First-principles data

HSE gives the (110) surface of Pt5Cu in P4/mmm (3.9 Å film) a WF of 5.7 eV.

MS-B86bl predicts that the (110) surface of MoNi2Al in P4/mmm (5.7 Å film) has a WF of 4.4 eV.

WC gives the (010) surface plane of Ag₃Zn₂F₈ in C2/m (9.6 Å slab) a WF of 6.6 eV.

GAM gives the (110) surface plane of ScZrNi₂ in Fm-3m (8.9 Å slab) a WF of 3.5 eV.

vdW-DF-cx gives a (100) film of Mn3Ga2Al2 (about 8 Å thick (on the ordered crystal's own axes), with In for the outermost Al) a WF of 4.5 eV.

HISS predicts that the (010) surface plane of Y₂IrSi₂ in C2/m (6.3 Å slab) has a WF of 3.8 eV.

HSE gives the (11-20) surface plane of IrPt₂Sn₄ in R-3m (10.6 Å slab) a WF of 4.7 eV.

r²SCAN+SOC gives the (110) surface plane of Ba₅Ca in P4/mmm (10.3 Å slab) a WF of 2.4 eV.